{"compound": "reaction 3 Zn(C2H5)2(g) + MoOCl3(g) → Mo(s) + 3 Zn(C2H5)Cl(g) + 5/2 C2H4(g) + CO(g) + 5/2 H2(g)", "method": "RPBE//rev-vdW-DF2", "remark": "this method missed its lab check, putting depositions too far uphill", "electronic energy of reaction [eV]": 1.54, "ΔG_rxn (200 °C, each gas at 1 bar) [eV]": -2.12, "ΔG_rxn (300 °C, each gas at 1 bar) [eV]": -2.75, "ΔG_rxn (400 °C, each gas at 1 bar) [eV]": -3.38}
{"compound": "aqueous conversion of [Fe(C6H9N3O2)(OH)(H2O)3]²⁺ (octahedral, sextet, ligand bound by 1 carboxyl O and 1 ring N, protonated at amine N and ring N) to [Fe(C6H8N3O2)(H2O)3]²⁺ (octahedral, sextet, ligand bound by 1 amine N, 1 carboxyl O and 1 ring N, protonated at ring N)", "system": "balanced by liquid water; ligand, in any protonation state: L-histidinate", "method": "LC-ωPBE-D3(BJ)/SMD//B3LYP-D4 with no outer waters", "remark": "not checked against measurements", "standard free energy change ΔG° at 25 °C [kJ mol⁻¹]": -5.5}
{"compound": "OsAl", "space_group": "Pm-3m", "system": "Na on Al's site, rich limits set by the pure elements or spontaneous vacancies, ignoring other compounds", "method": "RPBE on r²SCAN geometries", "remark": "not checked against measurements", "dissolution energy of Na from bulk Na (Os-rich) [eV]": 4.00, "dissolution energy of Na from bulk Na (Al-rich) [eV]": 4.72}
{"compound": "ZrSiO4", "space_group": "I41/amd", "system": "P on Si's site next to Y on Zr's site, charge +1, spin 1/2, about Cs symmetry, nucleus: O with 1 Si at 1.69 Å, 1 Zr at 2.28 Å and 1 Y at 2.50 Å, with the most spin", "method": "r²SCAN on HSE06 geometries", "¹⁷O NQCC [MHz]": -6.87, "Voronoi atomic spin population ρ [electrons]": 0.471}